Calculated properties

rev-vdW-DF2 run on atomic fluorine adsorbed on iridium (100) finished: adsorption zero-point energy difference, adsorbed minus free state = 0.04 eV, total net Bader charge summed over the adsorbate atoms = -0.59 e, work function change upon adsorption at one adsorbate per 1.19 nm² = 0.11 eV, highest unscaled harmonic adsorbate frequency ω_max = 366 cm^-1
rev-vdW-DF2 run on CH3F adsorbed on Hf/N-terminated HfN(100) finished: adsorption zero-point energy difference, adsorbed minus free state = 0.03 eV, total net Bader charge summed over the adsorbate atoms = -0.07 e, work function change upon adsorption at one adsorbate per 1.03 nm² = -0.45 eV, highest unscaled harmonic adsorbate frequency ω_max = 3064 cm^-1